Simulation summary

[HSE06] Si on Se's site in free-standing monolayer 2H-WSe2: highest stable charge = 0.00 e, lowest stable charge = -1 e